{"formula": "Co11Si5", "sg": "Pm-3m", "xc": "MS-PBEl", "remark": "doubtful: it includes the strain energy of another functional's geometry", "energy of formation [eV per atom]": -0.40}
{"formula": "Ca4Ni4AlCd", "sg": "Pmmm", "xc": "DFT (PBEsol)", "volume [Å³ per atom]": 19.6}
{"formula": "In2CuVS4", "sg": "Amm2", "xc": "DFT (PBEsol)", "volume [Å³ per atom]": 21.9}
{"formula": "FeNi7", "sg": "P-6m2", "xc": "DFT-LDA", "bulk modulus [GPa]": 250}
{"formula": "HgGeH6", "sg": "Fm-3m", "xc": "rMS-RPBEl", "volume [Å³ per atom]": 12.2}
{"formula": "Y3PdZn2", "sg": "P4/mmm", "case": "-2.4% uniaxial strain parallel to [001]", "xc": "r2SCAN meta-GGA", "density of states within about 0.2 eV of the Fermi level [states/eV per atom]": 0.597, "energy relative to the unstrained cell [meV/atom]": 3.068, "uniaxial stress, positive in tension [GPa]": -1.796}
{"formula": "BaCaAl4O8", "sg": "Pm", "case": "(100)-plane biaxial strain: -0.75%", "xc": "r2SCAN meta-GGA", "volume [Å³ per atom]": 11.2}
{"formula": "Nb5Se3S", "sg": "Cm", "xc": "r2SCAN meta-GGA", "volume [Å³ per atom]": 18.5}
{"formula": "Ba3FeTa2O9", "sg": "P-3m1", "case": "(0001)-plane biaxial strain: +1.5%", "xc": "r2SCAN meta-GGA", "remark": "doubtful: the cells may be in different spin or electronic states, so their differences needn't come from the stated change", "shortest distance from Ta to its first shell of neighbours [Å]": 1.933}
{"formula": "IrAl2BiO8", "sg": "Cmmm", "case": "constrained to the IrIn2BiO8 lattice", "xc": "DFT-LDA", "net moment [μB per atom]": 0.10}
{"formula": "Y3CoAl3Si2", "sg": "P-62m", "xc": "rVV10", "density of states within about 0.2 eV of the Fermi level [states/eV per atom]": 0.294, "shear modulus (Hill average) [GPa]": 70.62, "Young's modulus (Hill average) [GPa]": 169.7, "elastic constant C11 [GPa]": 164.7, "elastic constant C12 [GPa]": 46.36, "elastic constant C13 [GPa]": 63.53}
{"formula": "Li2SrNb2O7", "sg": "I4/mmm", "case": "(001)-plane biaxial strain: +0.5%", "xc": "HSE06 hybrid DFT", "computed smallest direct gap [eV]": 3.496, "energy relative to the unstrained cell [meV/atom]": 0.581, "mean in-plane stress, positive in tension [GPa]": 1.730}
{"formula": "NiSiP2", "sg": "Ima2", "xc": "DFT (PBEsol)", "volume [Å³ per atom]": 16.6}
{"formula": "WCl3Br", "sg": "C2/m", "case": "pressure: 0.5 GPa", "xc": "PBE0", "computed smallest direct gap [eV]": 1.992}
{"formula": "Pb3MgTeSSe2", "sg": "C2/m", "xc": "r2SCAN meta-GGA", "remark": "doubtful", "mean electron mass [electron masses]": 0.23}
{"formula": "Y2Pd5Si2", "sg": "P4/mmm", "xc": "HSE06 hybrid DFT", "elastic constant C33 [GPa]": 209.7, "elastic constant C44 [GPa]": 77.77, "Poisson's ratio (Hill average)": 0.309, "longitudinal speed of sound in a polycrystal [km/s]": 5.105, "transverse speed of sound in a polycrystal [km/s]": 2.685, "elastic Debye temperature [K]": 347.4}